Calculated properties

At the RPBE//r2SCAN+rVV10 level, the reaction IiPr → C9H15N2* + H* (by C-H scission, on the surface's metal atoms; IiPr = 1,3-diisopropylimidazol-2-ylidene) on bare TiN(100) (1.16 nm² cell) (remark: r2SCAN+rVV10 missed its lab check on barriers) shows a transition-state energy referenced to the reactants at infinite separation of 2.03 eV. At the rev-vdW-DF2//r2SCAN+rVV10 level, the reaction Ru(tmm)(CO)3 → Ru(tmm)(CO)2* + CO* (Ru(tmm)(CO)3 = tricarbonyl(trimethylenemethane)ruthenium) at a full inhibitor layer of acetylacetone (enol) (bound by Hacac → C5H7O2* + ½ H2; 2.5 per nm²), less one molecule per cell, on bare ruthenium(0001) (supercell area of 1.57 nm²) (remark: not checked against measurements; the top may be a constrained point on the way into the layer) shows a transition-state energy referenced to the reactants at infinite separation of 0.24 eV and an increase in TS energy caused by the inhibitor, relative to the uninhibited surface, each at its best site of 3.58 eV. At the r2SCAN+rVV10 level, the reaction O-H* + MoO2Cl2 → O-MoO2Cl* + HCl at a full inhibitor layer of trimethoxy(propyl)silane (bound by Si(nPr)(OMe)3 + H* → SiC5H13O2* + CH4O; 0.7 per nm²) on methylated a-SiO2 slab modeling SiOCH, bearing 2.8 Si-CH3 groups and 1.4 OH groups per nm² (supercell area of 1.45 nm²) (remark: not checked against measurements; one patch of a glass that a learned potential made; the slab may have a lower form) shows a transition-state energy referenced to the reactants at infinite separation of 0.60 eV, a surface reaction barrier starting from the adsorbed state of 1.18 eV, a ΔEr for forming the adsorbed products from the non-interacting reactants of 0.00 eV and a ΔE_rxn (separated reactants → separated products) of 0.37 eV. At the r2SCAN+rVV10 level, the reaction MoCl5 → MoCl4* + Cl* at a full inhibitor layer of acetic acid (bound by AcOH → C2H3O2* + ½ H2; 7.2 per nm²) on bare platinum(111) (supercell area of 1.67 nm²) (remark: not checked against measurements; a surface atom is drawn up, over an unknown barrier; an inhibitor lifts off the surface, over an unknown barrier; an unconfirmed saddle; includes a rearrangement of the surface; the inhibitors move aside, over an unknown barrier) shows a transition-state energy referenced to the reactants at infinite separation of 0.71 eV and an increase in TS energy caused by the inhibitor, relative to the uninhibited surface, each at its best site of 3.82 eV. At the rev-vdW-DF2//r2SCAN+rVV10 level, the reaction [C5HF6O2]* + Ru(tmm)(CO)3 → [C5HF6O2]Ru(tmm)(CO)2* + CO (Ru(tmm)(CO)3 = tricarbonyl(trimethylenemethane)ruthenium) at a full inhibitor layer of hexafluoroacetylacetone (enol) (bound by Hhfac → C5HO2F6* + ½ H2; 2.7 per nm²) on bare copper(111) (supercell area of 1.48 nm²) (remark: not checked against measurements; an unconfirmed saddle) shows a transition-state energy referenced to the reactants at infinite separation of 2.03 eV and a surface reaction barrier starting from the adsorbed state of 2.34 eV. According to r2SCAN+rVV10, the reaction [C5H7O2]* + Mo(PhEt)2 → [C5H7O2]Mo(PhEt)* + PhEt (Mo(PhEt)2 = bis(ethylbenzene)molybdenum) at a full inhibitor layer of acetylacetone (enol) (bound by Hacac + OH* → C5H7O2* + H2O; 3.6 per nm²), less one molecule per cell, on amorphous Al2O3 with 7.2×10¹⁴ OH/cm² (supercell area of 1.11 nm²) (remark: not checked against measurements; a lower path may exist; from a constrained structure, not a true saddle; one patch of a glass that a learned potential made; the slab has a lower form) has a transition-state energy referenced to the reactants at infinite separation of 2.25 eV. At the ωB97M-V//r2SCAN+rVV10 level, the reaction O-[C3H9Si]* + HfCpCl3 → O-Hf(C5H5)Cl2* + [C3H9Si]Cl (HfCpCl3 = trichloro(cyclopentadienyl)hafnium) at a full inhibitor layer of (dimethylamino)trimethylsilane (bound by SiMe3(NMe2) + H* → SiC3H9* + C2H7N; 2.5 per nm²), less one molecule per cell, on amorphous HfO2 with 6.7×10¹⁴ OH/cm² (supercell area of 1.19 nm²) (remark: not checked against measurements; one patch of a glass that a learned potential made) shows a transition-state energy referenced to the reactants at infinite separation of 0.83 eV, a surface reaction barrier starting from the adsorbed state of 2.37 eV, a ΔEr for forming the adsorbed products from the non-interacting reactants of -0.55 eV and a ΔE_rxn (separated reactants → separated products) of -0.19 eV. According to rev-vdW-DF2//r2SCAN+rVV10, the reaction Ru(tmm)(CO)3 → Ru(tmm)(CO)2* + CO (Ru(tmm)(CO)3 = tricarbonyl(trimethylenemethane)ruthenium) at a full inhibitor layer of acetic acid (bound by AcOH + NH2* → C2H3O2* + NH3; 4.3 per nm²) on amorphous Si3N4 with 4.3 NH2 and 4.3 NH per 100 Å² of surface (supercell area of 1.16 nm²) (remark: not checked against measurements; a spectator ligand has slipped on or left its metal; from a constrained structure, not a true saddle; its edge-sharing tetrahedra may be unusually reactive; one patch of a glass that a learned potential made; the constraint may raise the top; the slab has a lower form; the true top may be higher) has a transition-state energy referenced to the reactants at infinite separation of 1.94 eV, a surface reaction barrier starting from the adsorbed state of 2.50 eV and an increase in TS energy caused by the inhibitor, relative to the uninhibited surface, each at its best site of 0.96 eV. According to rev-vdW-DF2//r2SCAN+rVV10, the reaction [C4H9O3P]H* + MoO2Cl2 → [C4H9O3P]MoOCl2(OH)* at a full inhibitor layer of butylphosphonic acid (bound by BuPO3H2 → PC4H10O3* + ½ H2; 5.4 per nm²), less one molecule per cell, on bare tungsten(110) (supercell area of 1.48 nm²) (remark: not checked against measurements; its electronic state is in doubt; the reference layer relaxed to a lower form; the top may be a constrained point on the way into the layer) has a transition-state energy referenced to the reactants at infinite separation of -0.65 eV. According to optB88-vdW//r2SCAN+rVV10, the reaction Mo(cht)(CO)3 → Mo(cht)(CO)2* + CO* (Mo(cht)(CO)3 = tricarbonyl(cycloheptatriene)molybdenum) at a full inhibitor layer of butanal (bound by butanal → C4H7O* + ½ H2; 5.9 per nm²) on bare molybdenum(110) (supercell area of 1.54 nm²) (remark: not checked against measurements; from a constrained structure, not a true saddle) has a transition-state energy referenced to the reactants at infinite separation of 4.00 eV, a surface reaction barrier starting from the adsorbed state of 4.71 eV and an increase in TS energy caused by the inhibitor, relative to the uninhibited surface, each at its best site of 8.64 eV. At the ωB97M-V//r2SCAN+rVV10 level, the reaction O-[C3H9Si]* + Ru(EtCp)2 → O-Ru(EtCp)* + [C3H9Si]EtCp (Ru(EtCp)2 = bis(ethylcyclopentadienyl)ruthenium) at a full inhibitor layer of (dimethylamino)trimethylsilane (bound by SiMe3(NMe2) + H* → SiC3H9* + C2H7N; 3.4 per nm²) on 2×1 reconstruction of Si(100) with one OH and one H coadsorbed on each dimer and OH at the same end of every dimer in a row (supercell area of 1.18 nm²) (remark: not checked against measurements; from a constrained structure, not a true saddle) shows a transition-state energy referenced to the reactants at infinite separation of 5.95 eV.